First-principles data

DFT-HSE06 gives magnesium on the nickel site (site 3 of 3) in Ni₅Ba₆O₁₅ (R32) (1/5 substitution) a calculated widest DOS gap near the Fermi level E_F of 2.726 eV, a calculated gap between the highest occupied and lowest unoccupied levels of 2.726 eV, a total spin magnetic moment of the cell of 0.000 μ_B and a maximum local spin moment of 0.000 μ_B.